Computed values

Crystal  Symmetry  System  Theory  Remark  Result  measured
ordered Hf0.75Zr0.25PdGe  Pm  biaxially strained by +1% in the (001) plane  hybrid DFT (HSE06)  -  elastic strain energy 3.085 meV atom⁻¹; average in-plane normal stress (+ tensile, − compressive) 2.858 GPa  -
Cs2I6U  Fm-3m  -  PBEsol+SOC  -  magnetic moment per atom 0.18 μ_B/atom  -
ordered Mg0.5Zn0.5O  I-42d  +1.5% biaxial (001) strain at constant perpendicular cell length  DFT (PBEsol)  -  lowest zone-centre optic mode frequency (negative when imaginary) 149.9 cm^-1; ε_∞ (isotropic average) 3.809; static refractive index n(0) averaged over directions 1.952  -
Ti2FePtCo2Al2  P-4m2  -  SevenNet-l3i5 (machine-learned potential)  -  ΔE_f -0.75 eV/atom  -
ordered WReS3.5Se0.5  P3m1  under 2 GPa  DFT (LDA)  -  density of states within about 0.4 eV of the Fermi energy 0.479 states/eV per atom  -
BrCl2Rb  R-3m  biaxially strained by +2% in the (0001) plane  RS-DDH  -  calculated smallest direct gap 5.376 eV  -
Hg2LiMg3  P4/mmm  -  PET-OMat-S (machine-learned potential)  without LO-TO splitting  highest Γ-point phonon frequency 297 cm^-1  -
CdK2Sb2Sr  P-4m2  -  DD-PBE0  -  calculated energy band gap 1.24 eV  -
AgLa2LiO2S2  P-4m2  -  MACE-MPA-0 (machine-learned potential)  -  atomic volume 18.3 Å^3/atom  -
ordered ScIr2Sn0.5Ge0.5  P4/nmm  -  DFT (r2SCAN)  -  B_0 206 GPa  -
As2In5N2P  Imm2  -  PET-MAD-S 1.6 (machine-learned potential)  -  Voigt–Reuss–Hill shear modulus 35.28 GPa; polycrystalline Young's modulus (Hill) 91.74 GPa; ν (Hill average) 0.300; hardness (Vickers, empirical estimate) 5.327 GPa; longitudinal sound speed in the polycrystalline material 4.564 km s⁻¹; aggregate shear-wave velocity V_S 2.439 km s⁻¹  -
Ge2NbSi4W2  Fmm2  -1.5% axial strain in the [010] direction  hybrid DFT (HSE06)  -  calculated energy band gap 0.00 eV  -
Al6Fe5Mn  P4/mmm  -  DFT (PBEsol)  -  lattice parameter along the a axis 2.856 angstrom; length of lattice vector c 17.37 angstrom; crystal density 5.816 g/cm3; mean nearest-neighbour distance 2.472 angstrom; shortest Al–neighbor distance in the first coordination shell 2.448 angstrom; longest Al–X distance (X = first-shell neighbor) 2.856 angstrom  -
Cu2Pd7Sr3  R-3m  under 2.5 GPa  PET-OMat-S (machine-learned potential)  -  atomic volume 18.8 Å^3/atom  -
Co3Fe3Mn  Fmm2  -  MACE-MPA-0 (machine-learned potential)  -  ΔE_f 0.03 eV/atom  -
Ga3U  P4/mmm  -  DFT (PBEsol)  not the ground state  density of states within about 0.4 eV of the Fermi energy 1.616 states/eV per atom; maximum zone-centre vibrational frequency of the computational cell 190.6 cm^-1; highest spin moment of any atom 1.508 Bohr magnetons  Ga3U (Cu3Au type, Pm-3m): ordered moment = 0.95 μB (for U, 27 K, neutron diffraction)
MgCdZnSnS4  I-4  -  PET-OMat-S (machine-learned potential)  -  ΔE_f -0.73 eV/atom  -
Al3Zr5  I4/mcm  -  DFT (PBEsol)  -  atomic volume 20.0 Å^3/atom  -
AlLiO2  P6_3/mmc  -  DFT (PBEsol)  -  effective mass of electrons 0.46 m0  -
Hf3Si4Ta3  Amm2  -  DFT (PBEsol)  -  calculated energy band gap 0.00 eV  -
Ba2Lu2O5  Ima2  -  PBEsol+D3(BJ)  -  calculated smallest direct gap 2.213 eV  -
GaGe3Ru4  R3  -  SevenNet-l3i5 (machine-learned potential)  -  C44 43.95 GPa; ν (Hill average) 0.353; longitudinal sound speed in the polycrystalline material 4.707 km s⁻¹; aggregate shear-wave velocity V_S 2.241 km s⁻¹; Debye temperature from elastic constants 306.2 K  -
Cl4H2Sn2  P2_1/c  under 0.5 GPa  DFT (LDA)  doubtful  effective mass of electrons 1.40 m0  -
CoHf2Sn2Zr4  Amm2  -  DFT (r2SCAN)  -  atomic volume 21.1 Å^3/atom  -